{"compound": "HgCd3Se4 (mercury cadmium selenide)", "space_group": "P-43m, #215", "method": "r²SCAN+rVV10", "cell volume per atom [A^3/atom]": 29}
{"compound": "TiPd5Hg2", "space_group": "Immm", "method": "r2SCAN meta-GGA", "cell volume per atom [A^3/atom]": 16}
{"compound": "LiPd4O5 (lithium palladium oxide)", "space_group": "Pmmm, #47", "method": "r2SCAN meta-GGA", "cell volume per atom [A^3/atom]": 12}
{"compound": "Sc6PdTe2", "space_group": "Pnma", "method": "r2SCAN meta-GGA", "cell volume per atom [A^3/atom]": 23}